Simulation summary

Formula  System  Method  Remark  Result
amorphous form of InGaZnO$_{4}$  O atom (bonded to 1 Ga and 2 Zn; 2.50 Å from the defect) at an O vacancy holding two H (charge 0; as two H on metals; the missing O was bonded to 3 In and 1 Zn; nearest metals In at 1.8 Å, Zn at 2.0 Å, In at 2.2 Å, In at 2.6 Å and Ga at 3.5 Å)  DFT-r2SCAN  not checked against measurements; a learned potential made the glass; includes a lasting rearrangement of the glass; with the core hole its sign may differ  initial-state contribution to the O 1s binding energy shift from the average over O atoms in the defect-free film 0.23 eV; change in the atom's initial-state O 1s binding energy on introducing the defect -0.15 eV
amorphous SiO$_{2}$ with 4.1 Si-CH$_{3}$ groups/nm²  C atom (in a molecule with no bond to the surface; bonded to 3 H and C) of intact adsorbed Si(nPr)(OMe)3, adsorbate coverage of 0.69 per nm²  PBEsol ΔSCF on r²SCAN+rVV10 geometries  not checked against measurements; one small patch, and a learned potential made the glass  core-level C 1s binding-energy shift (relative to C bonded to 3 H and C in gaseous Si(nPr)(OMe)3) -1.01 eV